TiZrSn2Bi2 intermetallic (space group P4mm); PET-MAD-S 1.6 (machine-learned potential); minimum optical phonon frequency ω_min at the Γ point (imaginary modes negative): 60.30 1/cm
chalcopyrite cadmium silicon arsenide; DD-r²SCANH; theoretical lowest direct band-gap energy E_dir: 1.400 eV; vs observed: band gap 1.6 eV